First-principles data

When Cd$_{\mathrm{C}}$ in zinc-blende silicon carbide (charge +4, no free-carrier scattering, 1e20 defects/cm³) is calculated with HSE06 (partly with r²SCAN force constants) + T-matrix and Boltzmann transport (remark: the same calculation in r2SCAN missed its lab check on dopants that give free carriers; the defect's scattering is probably a little low; from a small supercell, whose images affect the defect strongly; rough, as an atom is too loosely held to be harmonic), the average defect scattering rate of 2 THz phonons from the force-constant difference alone is 4.9 ns⁻¹, the average defect scattering rate of 3 THz phonons from the force-constant difference alone is 21 ns⁻¹, the average defect scattering rate of 4 THz phonons from the force-constant difference alone is 9.9 ns⁻¹, the average defect scattering rate of 6 THz phonons from the force-constant difference alone is 34 ns⁻¹, the average defect scattering rate of 8 THz phonons from the force-constant difference alone is 140 ns⁻¹ and the average defect scattering rate of 12 THz phonons from the force-constant difference alone is 160 ns⁻¹.
When Zn$_{\mathrm{C}}$ in cubic diamond (carbon) (charge +1, 3 unpaired electrons, no free-carrier scattering, 1e20 defects/cm³) is calculated with PBEsol (partly with r²SCAN force constants) + T-matrix and Boltzmann transport (remark: the same calculation in r2SCAN missed its lab check on dopants that give free carriers; leaves out scattering by the defect's spin or reorientation; from a small supercell, whose images affect the defect strongly), the average defect scattering rate of 4 THz phonons from the force-constant difference alone is 0.27 ns⁻¹, the average defect scattering rate of 6 THz phonons from the force-constant difference alone is 1.5 ns⁻¹, the average defect scattering rate of 8 THz phonons from the force-constant difference alone is 5.6 ns⁻¹, the average defect scattering rate of 12 THz phonons from the force-constant difference alone is 110 ns⁻¹, the average defect scattering rate of 16 THz phonons from the force-constant difference alone is 140 ns⁻¹ and the average defect scattering rate of 24 THz phonons from the force-constant difference alone is 86 ns⁻¹.
We ran PBEsol (partly with r²SCAN force constants) + T-matrix and Boltzmann transport on Be$_{\mathrm{Ga}}$ in β-gallium oxide (tetrahedral Ga site, charge -1, no free-carrier scattering, 1e20 defects/cm³) (remark: the same calculation in r2SCAN missed its lab check on dopants that give free carriers; the defect's scattering is probably a little low; the change in the bonds probably reaches beyond the atoms calculated) and found that its average defect scattering rate of 1.5 THz phonons from the force-constant difference alone is 0.38 ns⁻¹, its average defect scattering rate of 2 THz phonons from the force-constant difference alone is 2.0 ns⁻¹, its average defect scattering rate of 3 THz phonons from the force-constant difference alone is 12 ns⁻¹, its average defect scattering rate of 4 THz phonons from the force-constant difference alone is 47 ns⁻¹ and its average defect scattering rate of 6 THz phonons from the force-constant difference alone is 53 ns⁻¹.
We ran PBEsol (partly with r²SCAN force constants) + T-matrix and Boltzmann transport on N$_{\mathrm{i}}$ in zinc-blende gallium arsenide [F-43m] (charge -1, no free-carrier scattering, 1e20 defects/cm³) (remark: the same calculation in r2SCAN missed its lab check on dopants that give free carriers; the defect's scattering is probably a little low; from a small supercell, whose images affect the defect strongly; rough, as it relaxed to another structure than r2SCAN's; that move may be an artifact of one k-point; rough, as its distortion may be an artifact of one k-point) and found that its average defect scattering rate of 0.5 THz phonons from the force-constant difference alone is 0.18 ns⁻¹, its average defect scattering rate of 1 THz phonons from the force-constant difference alone is 7.3 ns⁻¹, its average defect scattering rate of 1.5 THz phonons from the force-constant difference alone is 110 ns⁻¹, its average defect scattering rate of 2 THz phonons from the force-constant difference alone is 65 ns⁻¹, its average defect scattering rate of 3 THz phonons from the force-constant difference alone is 56 ns⁻¹ and its average defect scattering rate of 4 THz phonons from the force-constant difference alone is 31 ns⁻¹.